{"compound": "bond-breaking step that turns adsorbed CH₃NH into adsorbed CH₂NH plus hydrogen adatom on N/Ti-terminated TiN(100)", "method": "harmonic transition-state theory on optB88-vdW//rev-vdW-DF2", "remark": "the same calculation in rev-vdW-DF2 missed its lab check on barriers", "200 °C forward rate constant, log10(k/s⁻¹)": 2.6, "300 °C forward rate constant, log10(k/s⁻¹)": 4.2, "400 °C forward rate constant, log10(k/s⁻¹)": 5.4, "log10(k_rev/s⁻¹) at 300 °C, per site at unit coverages": 12.5}
{"compound": "inward hopping of H at the Si termination of tetragonal MoSi₂(112)", "system": "the most weakly bound atom of an adsorbed layer of 9.7 H atoms/nm² (8 per cell), with the others left on the surface, from its most stable site on the surface to that up to 2.15 Å deep, no tunneling", "method": "rev-vdW-DF2 + harmonic transition-state theory", "remark": "not checked against measurements", "log₁₀(k/s⁻¹) at 200 °C": -2.3, "log₁₀(k/s⁻¹) at 300 °C": 0.4, "log₁₀(k/s⁻¹) at 400 °C": 2.3}
{"compound": "(101) face of α-cristobalite (SiO₂) bearing 4.9 single silanol groups per square nanometre", "system": "ordered monolayer of the silanetriol C6H8O3Si (O-H* + R-Si(OH)3 → O-Si(OH)2R* + H2O, R = phenyl)", "method": "rev-vdW-DF2", "remark": "this kind of calculation missed its lab check; the silanes aren't cross-linked; at one density or more, includes a rearrangement of the surface", "surface density that minimises the energy per molecule, of the two values 2.45 and 4.9 [molecules/nm²]": 2.45}
{"compound": "the gas-phase reaction CH2CHCCH → CH2CCCH + H", "method": "a collision-limit estimate on ωB97M-V//PBE0-D3(BJ) with Lindemann falloff", "remark": "not checked against measurements", "log10 of an upper bound on the rate constant in s⁻¹ at 300 °C, in 100 Pa of N₂": -21.0}
{"compound": "wurtzite AlN alloyed with Ca and Zr at 25% and 25% of the cation sites, respectively", "system": "fully relaxed, one Al₂₄Ca₁₂Zr₁₂N₄₈ SQS, lowest unconstrained polarization switching pathway found for 48 f.u.", "method": "HSE06 on r²SCAN+rVV10 geometries", "computed band-gap energy (at the transition state) [eV]": 2.3}
{"compound": "aqueous equilibrium [TiO2Cl(OH)]²⁻ + Cl⁻ + H⁺ ⇌ [TiOCl2(OH)2]²⁻", "method": "r²SCAN-D4/SMD//B3LYP-D4 with no outer waters and a literature proton hydration energy", "remark": "not checked against measurements, and ωB97M-V/SMD's mean absolute error on binding constants is 8.1 log units", "decimal logarithm of the equilibrium constant K at 25 °C": 17.5}
{"compound": "layered hexagonal phase of Al₀.₆₇Sc₀.₃₃N with an yttrium cation fraction of 8.33%, constrained to stay flat", "system": "epitaxial constraint: wurtzite-phase (0001), biaxial strain +1%, single quasirandom configuration, Al₂₈Sc₁₆Y₄N₄₈", "method": "LDA", "remark": "not checked against measurements", "energy difference from the wurtzite film, E − E_film(wurtzite) [meV per formula unit]": 119.7}
{"compound": "SiH₃Br(a) → SiH₃(a) + Br(a) on Si-terminated C54-TiSi₂(111) with 17.6 atoms/nm² of predeposited Si", "system": "periodic surface cell of 1.36 square nanometres", "method": "r²SCAN+rVV10//rev-vdW-DF2", "remark": "not checked against measurements; the surface itself rearranges; the layer rearranges into a lower form than its reference; the layer has a lower arrangement that the search missed; the search may have missed a lower arrangement of the layer", "ΔE_rxn (species adsorbed separately) [eV]": -1.60}
{"compound": "beta-Ga2O3", "space_group": "C2/m", "system": "Cr on Ga's site, charge 0, spin 3/2, on the Ga site with 6 O at a mean 2.00 Å, about Cs symmetry, nucleus: Ga with 4 O at 1.83 to 1.86 Å, 3.3 Å from the atom with the most spin", "method": "HSE06", "remark": "the isotropic part lacks core polarization", "isotropic hf interaction constant a of ⁶⁹Ga [MHz]": 8.86, "b(⁶⁹Ga) (axial hf term, A∥ = a + 2b) [MHz]": 0.77}
{"compound": "monoclinic hafnia", "system": "Ni atom occupying a Hf lattice site, charge -1, spin 1/2, about C1 symmetry, nucleus: Ni with 6 O at 1.86 to 2.22 Å, part of the defect and with the most spin", "method": "PBEsol on HSE06 geometries", "remark": "transition-metal guests' couplings missed their lab check; the ground state is unsure; the orbital term is left out, and may be large", "b(⁶¹Ni) (A∥ = a_iso + 2b) [MHz]": -64.5}
{"compound": "NH₂/NH-terminated β-Si₃N₄(0001) with 6.0 NH₂ nm⁻² and 6.0 NH nm⁻²", "system": "F atom (bonded to Si of the surface; accepting an H bond from N) of reacted F2 (split into FH2N (with NH2 from the slab, with no bond to the surface) and F (on Si)), adsorbed at an areal density of 0.67/nm²", "method": "r²SCAN+rVV10", "remark": "other products may be lower", "adsorbate–substrate bond distance d(F–Si) [angstrom]": 1.61, "H···acceptor distance of the hydrogen bond accepted from N [angstrom]": 2.09, "z coordinate relative to the highest non-hydrogen atom of the slab without adsorbate [angstrom]": -0.2}
{"compound": "pristine p(2×2)-reconstructed Si(100) with buckled dimers", "system": "surface Si atom (bonded to 3 Si, and to S of the adsorbate; 0.3 Å below the adsorbate-free surface's top heavy atom) beside reacted SOCl2 (split into OS (on Si) and 2 × Cl (on Si)), adsorbed at an areal density of 0.85/nm²", "method": "r²SCAN on r²SCAN+rVV10 geometries", "remark": "other products may be lower", "Bader atomic charge q(Si) in the electronic ground state [e]": 0.56, "Bader charge of Si with the core hole (hole charge included) [e]": -0.76}
{"compound": "CaRhSn2", "space_group": "Cmcm", "system": "r2SCAN structure, axes a < c < b", "method": "HSE06", "average Fermi velocity [×10⁵ m/s]": 7.96}
{"compound": "non-crystalline In–Ga–Zn oxide with [In]:[Ga]:[Zn] = 1:3:6", "system": "Zn atom (neighbours O at 1.90, 1.94 and 2.08 Å; H at 1.72 Å; nearest metal In at 2.84 Å; 1.72 Å from the defect) at an O vacancy holding two H (charge 0; as two H on metals; the missing O was bonded to 1 In, 1 Ga and 1 Zn; nearest metals Ga at 2.2 Å, Zn at 2.2 Å, In at 2.3 Å, Zn at 3.3 Å and Zn at 3.5 Å)", "method": "r²SCAN", "remark": "not checked against measurements; a learned potential made the glass; with the core hole its sign may differ", "Zn 1s binding energy shift without final-state effects, relative to the Zn average in the defect-free film [eV]": 0.48, "initial-state chemical shift of the Zn 1s XPS binding energy from the same atom's defect-free value [eV]": 0.39}
{"compound": "Ru on Ti's site in amorphous TiSi", "system": "mean over sites", "method": "r²SCAN", "remark": "not checked against measurements; a learned potential made the glass", "substitution energy with bulk Ru and bulk Ti as reference states [eV]": 0.28}
{"compound": "the reaction SiH2CH2CHCH2* → CH2CHCH2* + SiH2* on Si-terminated CoSi2(111)", "method": "harmonic transition-state theory on rev-vdW-DF2", "remark": "this method missed its lab check on barriers", "200 °C forward rate constant, log10(k/s⁻¹)": 9.5, "300 °C forward rate constant, log10(k/s⁻¹)": 10.3, "400 °C forward rate constant, log10(k/s⁻¹)": 10.8, "log10(k_rev/s⁻¹) at 300 °C, per site at unit coverages": 9.4}
{"compound": "amorphous MgSiO3", "system": "reaction Si-O + NH3 → Si-NH2 + H-O of one molecule with one Si-O bond, at one 1.62 Å bond picked as typical, with the attacked Si bonded to 4 O, and the leaving O to 1 Si and 3 Mg at angles of 80°, 128° and 139° to the bond", "method": "PBE0-D3(BJ) on r²SCAN+rVV10 geometries", "remark": "a learned potential made the glass; the highest of 3 saddles", "computed electronic gap of the cell at k = 0 in the transition state (TS) [eV]": 5.46}
{"compound": "reaction Ti(CH3CH(CH3)O)4* + H* → Ti(CH3CH(CH3)O)3* + CH3CH(CH3)OH* on Al-terminated γ-TiAl(110)", "method": "rev-vdW-DF2", "remark": "this method missed its lab check", "transition-state energy relative to the separately adsorbed reactants [eV]": 2.12}
{"compound": "H_i defect in amorphous In-Ga-Zn oxide, cation ratio In:Ga:Zn = 1:2:1", "system": "realization no. 7 of the 171-atom cell", "method": "HSE06 + transition-state theory with r²SCAN prefactors", "remark": "a learned potential made the glass; the activation energy is too high, to judge by measurements", "defect diffusivity at 100 °C in charge state +1, as log10(D in cm²/s)": -16.9, "defect diffusivity at 200 °C in charge state +1, as log10(D in cm²/s)": -13.6, "defect diffusivity at 300 °C in charge state +1, as log10(D in cm²/s)": -11.5, "defect diffusivity at 400 °C in charge state +1, as log10(D in cm²/s)": -10.1}
{"compound": "gas-phase dissociation GaCl2(NHtBu) → GaCl(NHtBu) + Cl", "method": "B2GP-PLYP-D3(BJ)//ωB97X-D3(BJ)", "remark": "not checked against measurements", "bond dissociation energy at 0 K [eV]": 4.31}
{"compound": "bond scission of adsorbed HCOOH that gives CHOH* and O* on molybdenum (111)", "method": "RPBE//rev-vdW-DF2", "remark": "not checked against measurements", "ΔE_rxn (species adsorbed separately) [eV]": -0.29}
{"compound": "gas-phase electron-impact dissociative ionization RhCl₂ + e⁻ → Cl⁺ + RhCl + 2e⁻", "method": "PBE0-D3(BJ)//ωB97X-D3(BJ)", "remark": "not checked against measurements", "0 K thermochemical limit for the reaction [eV]": 16.20}
{"compound": "ruthenium", "space_group": "P6₃/mmc, #194", "system": "free-standing (101̄0) nanofilm (thickness 1.17 nm), 10 atomic planes, Ru termination top and bottom with bulk-truncated d_12 = 0.78 Å, ordered N adsorption on the top side, coverage 8.7 atoms/nm²", "method": "r²SCAN", "remark": "magnetic here, unlike the bulk, perhaps spuriously; functionals differ widely on its moments", "maximum atomic magnetic moment [μ_B]": 0.47, "min. on-site moment μ_min (negative if antiparallel to μ_max) [μ_B]": -0.01, "net magnetic moment per 11-atom cell (sum of atomic moments) [μ_B]": 0.64}
{"compound": "bare Co(0001)", "system": "tetrakis(dimethylamido)hafnium adsorbed on a full inhibitor layer of butanethiol (bound by BuSH → C4H9S* + ½ H2; 6.1 per nm²), less one molecule per cell,, 1.47 nm² cell, gas at 10 Pa", "method": "transition-state theory on rev-vdW-DF2//r²SCAN+rVV10", "remark": "not checked against measurements; with estimated vibrations", "log10 θ_eq of the intact molecule at 250 °C, neglecting reactions": -11.4}